Calculated properties

r2SCAN+SOC run on Na2AgPbCl6 (R3, no. 146), Mg dopant on a Na site (site 1 of 2), site fraction 1/8 finished: DOS within ~0.4 eV of EF = 0.306 states/eV per atom
r2SCAN+SOC run on Ta3MoS6Se2 (Imm2, no. 44), N dopant on a S site (site 2 of 3), site fraction 1/12 finished: DOS within ~0.4 eV of EF = 0.401 states/eV per atom
PBEsol run on Ba3LaFe2O9 (P-3m1, no. 164), neutral La on the Ba site (12-fold site), 30-atom supercell (remark: doubtful: the average over energy may be far from the value at the Fermi level itself, and can even change the other way) finished: DOS within ~0.4 eV of EF = 0.367 states/eV per atom
r²SCAN run on MgScPdNi (F-43m, no. 216), neutral Pd on the Sc site, 32-atom supercell finished: DOS within ~0.4 eV of EF = 0.552 states/eV per atom
r²SCAN run on HfFe6Ga6 (Immm) finished: DOS within ~0.4 eV of EF = 0.457 states/eV per atom, spin polarization near the Fermi level = 1.36 %, largest on-site spin moment = 2.548 μ_B
PBEsol+SOC run on GdH3 (P-3c1, no. 165) finished: DOS within ~0.4 eV of EF = 0.031 states/eV per atom, largest on-site spin moment = 6.760 μ_B, magnitude of the largest atomic orbital magnetic moment = 0.015 μ_B
HSE06 run on Al3C (R-3m, no. 166), Si dopant on an Al site (12-fold site), site fraction 1/21 finished: DOS within ~0.4 eV of EF = 0.191 states/eV per atom
BEEF-vdW run on CuSnBiTe3 (P21/m, no. 11) finished: DOS within ~0.4 eV of EF = 0.246 states/eV per atom
r2SCAN+SOC run on YRuIrSi2 (I-4m2, no. 119), Pd dopant on a Ru site, Pd doping level: 20% finished: DOS within ~0.4 eV of EF = 0.337 states/eV per atom
PBEsol run on RuCu3Al8 (C222, no. 21) finished: DOS within ~0.4 eV of EF = 0.403 states/eV per atom
PBEsol run on FeB (Cmcm), Sc substituting for Fe, 1 in 12 finished: DOS within ~0.4 eV of EF = 0.710 states/eV per atom, spin polarization near the Fermi level = -40.36 %, total spin magnetic moment of the cell = 10.21 μ_B, largest on-site spin moment = 1.181 μ_B
r²SCAN run on Sc10HfZrAg8 (I4/mmm, no. 139) finished: DOS within ~0.4 eV of EF = 0.954 states/eV per atom, E_mix (ref. Sc5HfAg4 and Sc5ZrAg4, both P4/mmm) = 0.279 meV atom⁻¹